Calculated properties

| Compound | Symmetry | System | Method | κL along the highest-κL direction (BTE, HSE06, 300 K) [W/(m K)] | κL,avg (300 K, isotopically pure, BTE, HSE06) [W/(m K)] | 4ph share of the total scattering rate of heat-carrying phonons at 300 K (HSE06 phonon BTE) [%] | Thermal-conductivity-weighted median phonon mean free path at 300 K from HSE06 BTE calculations [nm] | a-axis lattice thermal conductivity at 300 K (BTE, HSE06) [W/(m K)] | BTE-calculated LTC along the b axis at 300 K using HSE06 [W/(m K)] |
|---|---|---|---|---|---|---|---|---|---|
| orthorhombic Cd2BeTe3 | No. 36 | temperature: 300 | hybrid DFT (HSE06) | 5.32 | 5.12 | 15.6 | 193.5 | 4.76 | 5.02 |